Computed values

* Cd4ZnSe3STe in #5, C2 ordering, 40% unlike pairs: Stillinger-Weber (force field) energy measured from that of the Imm2 ordering with an unlike-pair fraction of 40% -1.399 meV/atom